Simulation summary

monoclinic IrN2 (iridium pernitride) (space group P21/c, monoclinic), -2.25% biaxial strain in the (100) plane by HSE06 => average volume per atom 8.7 Å³ per atom